Computed values

SrCa2B12O21 (Pmn21) by r2SCAN meta-GGA → modulus of rigidity 126 GPa, modulus of elasticity in tension 295 GPa